{"formula": "4H-SiC", "sg": "P63mc", "case": "Be on Si's site next to P on Si's site, 4H polytype, charge -1, Cs symmetry", "xc": "DFT-r2SCAN", "mean distance from P to 3 C neighbours (for the defect's P) [Å]": 1.809, "net spin moment [μB]": 0}